Q: What does AM05 give for ScMnGe (#62) (remark: not the ground state)?
A: The formation energy is -0.55 eV/atom.

Q: What does PBEsol give for Hf2Cu2GeSiAs2 (#115)?
A: The formation energy is -0.58 eV/atom.